{"formula": "amorphous InGaZnO4 with a low mass density of 4.75 g cm⁻³", "case": "O atom (bonded to 2 In, 1 Ga and 1 Zn; 2.44 Å from the defect) at an O vacancy (charge 0; the missing O was bonded to 3 In; nearest metals In at 1.9 Å, In at 2.1 Å, In at 2.4 Å, Ga at 3.3 Å and Ga at 3.6 Å)", "xc": "DFT (r2SCAN)", "remark": "not checked against measurements; a learned potential made the glass; with the core hole its sign may differ", "initial-state O 1s core-level binding energy shift relative to the O average in the defect-free film [eV]": 0.33, "initial-state O 1s core-level binding energy shift relative to the same atom in the defect-free structure [eV]": 0.47}